Simulation summary

Formula	Symmetry	Case	Theory	Remark	Result
Cd₈Se₅Te₃	P3m1	neutral vacant Te site (VTe) (site 1 of 3), 48-atom cell, from the pure elements	r²SCAN+SOC	doubtful: it includes the strain energy of another functional's geometry	formation energy 2.61 eV
Zr₃TiTe₈	C2/m	-	SOGGA	-	electronic density of states near the Fermi level (within about 0.4 eV) 0.389 states/eV per atom
PtPd₂Cu₉	P4/mmm	neutral vacant Pd site (VPd), 48-atom cell	PBEsol	-	electronic density of states near the Fermi level (within about 0.4 eV) 0.409 states/eV per atom
CsGaP(100) surface	Immm	3.8 Å film	LDA	-	IP 3.68 eV